Calculated properties

| Compound | Space group | Theory | E$_g$^HSE06 [eV] |
|---|---|---|---|
| LaMn3V4O12 | Im-3 | HSE06 hybrid DFT | 1.55 |